DFT results

BiNbO4 in Cmmm, on the lattice of BiVO4 by DFT-PBE → average nearest-neighbor distance 2.002 angstrom, mean distance between the niobium site and the 6 closest atoms 1.982 angstrom